{"compound": "Cs2PdTeSe", "space_group": "Pmc21", "method": "r2SCAN+D3(BJ)", "remark": "doubtful: the cell and its end members may not have kept one structure", "enthalpy of mixing ΔH_mix from the Pbam end members Cs₂PdTe₂ and Cs₂PdSe₂ [meV atom⁻¹]": 5.871}
{"compound": "ordered Cs₂PdTe₀.₅Se₁.₅", "space_group": "No. 6", "method": "r2SCAN+D3(BJ)", "remark": "doubtful: the cell and its end members may not have kept one structure", "enthalpy of mixing ΔH_mix from the Pbam end members Cs₂PdTe₂ and Cs₂PdSe₂ [meV atom⁻¹]": 8.447}